Computed values

We ran DFT-r2SCAN on ordered Sn<sub>0.2</sub>Ge<sub>0.8</sub> (R3m, No. 160) (remark: without LO-TO splitting) and found that its ω<sub>max</sub>(Γ) is 282 cm-1. We ran PBEsol+D3 on Cd<sub>2</sub>AsI (I-42d, No. 122) (remark: without LO-TO splitting) and found that its ω<sub>max</sub>(Γ) is 276 cm-1. When Ti<sub>3</sub>Si<sub>4</sub>C<sub>7</sub> (R3m, No. 160) (-1% biaxial strain in the (10-10) plane) is calculated with DFT-PBEsol (remark: without LO-TO splitting), the ω<sub>max</sub>(Γ) is 863 cm-1. When Na<sub>2</sub>TlPO<sub>4</sub> (I-42m, No. 121) is calculated with DFT-HSE06 (remark: without LO-TO splitting), the ω<sub>max</sub>(Γ) is 996 cm-1. When ordered Cd<sub>0.8</sub>Zn<sub>0.2</sub>S (I-4m2, No. 119) is calculated with DFT-r2SCAN (remark: without LO-TO splitting), the ω<sub>max</sub>(Γ) is 304 cm-1. We ran PET-OMat-S (machine-learned potential) on ordered In<sub>0.75</sub>Ga<sub>0.25</sub>P<sub>0.25</sub>Sb<sub>0.75</sub> (R3m, No. 160) (at 1 GPa) (remark: without LO-TO splitting) and found that its ω<sub>max</sub>(Γ) is 292 cm-1. We ran PET-MAD-S 1.6 (machine-learned potential) on MgYZnGa (F-43m, No. 216) (remark: without LO-TO splitting) and found that its ω<sub>max</sub>(Γ) is 212 cm-1. When barium bismuth oxyborate (C2/m, No. 12) is calculated with DFT-r2SCAN (remark: without LO-TO splitting), the ω<sub>max</sub>(Γ) is 1286 cm-1.